| crystal | symmetry | case | theory | remark | result |
|---|---|---|---|---|---|
| bare W(110) | - | reaction [C5H14NSi]* + Hf(MeCp)2Me(OMe) → Me* + [C5H14NSi]Hf(MeCp)2(OMe)* (Hf(MeCp)2Me(OMe) = methoxo(methyl)bis(methylcyclopentadienyl)hafnium) at a full inhibitor layer of (dimethylamino)trimethylsilane (bound by SiMe3(NMe2) → SiC5H14N* + ½ H2; 2.0 per nm²), 1.48 nm² cell, gas at 10 Pa | transition-state theory on rev-vdW-DF2//r²SCAN+rVV10 | not checked against measurements; from a constrained structure, not a true saddle; with estimated vibrations | log10(k/s⁻¹) from the adsorbed state at 250 °C -9.8 |
| gas-phase reaction TeEt2 + H2O → TeEt(OH) + C2H6 | - | - | ωB97M-V//PBE0-D3(BJ) | not checked against measurements; the barrier from the reactants' complex may be much higher | one-step enthalpic barrier at 298 K, measured from the isolated reactants 262.1 kJ/mol; apparent Gibbs free energy barrier of the single step at 298 K and 1 bar, relative to infinitely separated reactants 306 kJ/mol; apparent Gibbs free energy barrier of the single step at 500 K and 1 bar, relative to infinitely separated reactants 335 kJ/mol; apparent Gibbs free energy barrier of the single step at 700 K and 1 bar, relative to infinitely separated reactants 364 kJ/mol |
| reaction of adsorbed H2O with adsorbed Cl to form adsorbed HCl and adsorbed OH on the Al-terminated (100) facet of RuAl | - | - | RPBE//rev-vdW-DF2 | a lower minimum lies just before the saddle | activation energy relative to the separately adsorbed reactants 0.97 eV |
| wurtzite AlN doped with 16.7% Sc on the cation sites | - | (0001) film, +1% epitaxial strain, one Al40Sc8N48 SQS supercell | r²SCAN | the same calculation in r2SCAN+rVV10 missed its lab check | ion-clamped dielectric constant perpendicular to c 4.60; ε_∞,∥ 4.81 |
| amorphous SiO2 with 1.4 free OH per nm² | - | reaction Si* + iPrOH(g) → Si(OiPr)* + H* (on O) at a top Si atom (originally bonded to 4 O), 1.45 nm^2 surface supercell | ωB97M-V//r²SCAN+rVV10 | not checked against measurements; one patch of a glass that a learned potential made; the site is in a strained three-membered ring; the surface is metastable, as it has a lower form | reaction energy of the ligand's uptake -2.00 eV |
| amorphous HfO2 with 6.7 F/nm² | - | reaction Hf* + 4 F* + 3 SiI4(g) → Hf vacancy + HfFI3(g) + 3 SiFI3(g) at a top Hf atom (originally bonded to 5 F and 1 O), 1.19 nm^2 surface supercell | ωB97M-V//r²SCAN+rVV10 | r2SCAN+rVV10 missed its lab check on which materials etch; one patch of a glass that a learned potential made; the surface is metastable, as it has a lower form | overall reaction energy, normalized per atom removed 3.78 eV |
| C | Fd-3m | Li on C's site, in its lowest form at each charge | HSE | - | lowest diagonal component of the elastic dipole tensor in its principal axes, for charge state -1 and a Fermi level at the valence band edge (positive if it swells the crystal) 11.0 eV; second-largest principal value of the elastic dipole tensor P_ij at q = -1 with the Fermi level at the valence band edge (positive sign for expansion) 12.8 eV; P_max(q = -1, E_F = E_VBM), largest eigenvalue of the elastic dipole tensor (positive = expansion) 24.4 eV |
| amorphous InGaO_x (In/Ga = 1/5) | - | Ga atom (bonded to 4 O at 1.83 to 1.88 Å) (the lower in coupling of 2 such), defect-free, melt-quenched sample 1 | r²SCAN | such values missed their lab check; a learned potential made the glass; the sign means little, as η is near 1 | ⁷¹Ga quadrupole coupling constant (C_Q) 6.8 MHz; EFG asymmetry parameter η 0.93 |
| amorphous-phase Al2O3 | - | one Kr atom, guest in the most stable position of one cell, its centre 2.48 Å from the nearest atom of the empty glass, nearest guest–host pair Kr–O at 2.71 Å | r²SCAN on r²SCAN+rVV10 geometries | not checked against measurements; a learned potential made the glass | solution energy (relative to the free gas, negative if bound) 1.58 eV |
| aqueous cleavage of the Si-N bond of Si(NH2)2(OH)-NHSiH3 (a cluster model of silicon nitride) by NH2OH (by its O) | - | 3 additional explicit H₂O, etchant at 1 mol L⁻¹, alternative pathway (associative) rather than the lowest found | r²SCAN-D4/SMD//B3LYP-D4 | this method missed its lab check; ωB97M-V's Si-N barriers are far below those from measured etch rates | ΔG‡ at 25 °C (maximum rise in G from the reactants or any prior minimum) 57.1 kJ/mol |
| wurtzite Al0.75Sc0.25N with Ca on 8.33% of the cation sites and Ti on 8.33% of the cation sites | - | stress-free, one quasi-random Al28Sc12Ti4Ca4N48 cell | HSE | the same calculation in r2SCAN+rVV10 missed its lab check | kt2 (electromechanical coupling) 18.2 % |
| wurtzite gallium mononitride | P6_3mc | point defect As_Ga, charge +1, spin 1/2, about C3v symmetry, nucleus: Ga with 4 N at 1.93 to 1.99 Å, 5.17 Å from the atom with the most spin, mean of 3 alike | HSE | this charge is never the stable one; the isotropic part lacks core polarization | smallest-magnitude principal value of the ⁶⁹Ga hyperfine tensor 26.2 MHz; ⁶⁹Ga A-tensor eigenvalue of intermediate magnitude 26.2 MHz; largest-magnitude principal value of the ⁶⁹Ga hyperfine tensor 37.0 MHz |